Pb2SSe in R-3m, (11-20) surface, 6.5 Å film; PBE; surface energy 0.52 J/m²
ordered AlSe0.5S0.5, Va_Se^{0} in a sheet, calculated in a cell of 36 atoms; HSE03 (remark: doubtful); ionization potential 6.04 eV
Ru2GaP in P21, (100) face, t_film = 4.8 Å; LAK; work function 4.58 eV
ZrGeO4 in P4/nbm, In_Ge, 1 out of 4; PET-OMat-S (machine-learned potential); substitution energy 2.32 eV